An O atom (bonded to 2 Ga and 1 Zn; to 1 In and 2 Ga without the defect; 3.92 Å from the defect) at interstitial H (charge -1; as a hydroxyl; nearest metals In at 2.6 Å, Ga at 2.6 Å, Ga at 3.1 Å, In at 3.3 Å and Ga at 3.4 Å) in low-density a-InGaZnO4 model with ρ = 5.53 g·cm⁻³ was studied in r2SCAN meta-GGA (remark: such values missed their lab check; a learned potential made the glass; metals trap two of the electrons, and in HSE06 such forms are almost never as stable as charge +1), where its quadrupole coupling C_Q of ¹⁷O equals 4.79 MHz and its field-gradient asymmetry η equals 0.71. The etch step CHF3(g) → CHF2 (on 1 O) + F (on 2 In) (CHF3 breaking its C-F bond) on bare (111)-oriented bixbyite In2O3 surface (supercell cross-section 1.78 nm²) was studied in HSE06-D3(BJ)//r2SCAN+rVV10 (remark: not checked against measurements), where its activation barrier (from the adsorbed state) equals 2.10 eV, its transition-state energy (relative to the separated reactants) equals 1.60 eV, its reverse barrier equals 3.65 eV and its overall barrier (largest rise from any state to a later one) equals 2.10 eV.